With r2SCAN molecular dynamics, we obtain for one impact of a neutral 25 eV Ar atom on hydroxylated monoclinic HfO2(-111), with 2.3 terminal OH, 2.3 bridging OH and 2.3 H2O per nm² (incident along the normal, aimed at a point 0.1 Å from the highest Hf atom, on a line that passes 1.78 Å from O 1.0 Å below the top and 0.10 Å from Hf 2.1 Å below the top, slab at 0 K, depths below the host's highest atom, negative above it) (remark: the total energy wasn't well conserved; one trajectory, not a mean) a gain in potential energy (at 39.8 fs) of 3.88 eV, a gain in potential energy (at 48.8 fs) of 3.28 eV, a gain in potential energy (at 57.8 fs) of 4.18 eV, a gain in potential energy (at 66.8 fs) of 5.07 eV, a gain in potential energy (at 107.3 fs) of 9.63 eV and a gain in potential energy (at 512.3 fs) of 4.70 eV.
With r2SCAN molecular dynamics, we obtain for one impact of a neutral 75 eV Ar atom on Si(100)-(2×1), with one F on each dimer atom (incident along the normal, on a line that passes 1.31 Å from Si 2.5 Å below the top and 0.63 Å from Si 3.9 Å below the top, slab at 0 K, depths below the host's highest atom, negative above it) (remark: one trajectory, not a mean) a gain in potential energy (at 550.6 fs) of 19.63 eV.